SnGe2N4 in Imma, orthorhombic, +2% (001) biaxial strain, out-of-plane dimension fixed by DFT-LDA -> reciprocal of the direction-averaged inverse hole effective mass 0.740 m0
CuRb5Se3 in P-62m, hexagonal by r2SCAN+D3(BJ) (remark: doubtful) -> reciprocal of the direction-averaged inverse hole effective mass 3.162 m0
ZrSiO4 in F-43m, cubic by WC (remark: doubtful) -> reciprocal of the direction-averaged inverse hole effective mass 2.075 m0
Hf2ZrPb3O9 in Amm2, orthorhombic by DFT (PBEsol) -> reciprocal of the direction-averaged inverse hole effective mass 0.562 m0